We ran HSE06 on ZnLi2O2 (space group Pbcn, no. 60) and found that its computed lowest direct bandgap is 4.36 eV.
We ran HSE06 on Tl2C2O5 (space group C2, no. 5) and found that its computed lowest direct bandgap is 4.72 eV.